Computed values

CoCu11 [C2/m, no. 12] / DFT (PBEsol) / formation enthalpy 0.1 eV per atom
ordered Cs0.5Na0.5BiTi2O6 [Amm2, no. 38] / SevenNet-0 (machine-learned potential) / formation enthalpy -2.4 eV per atom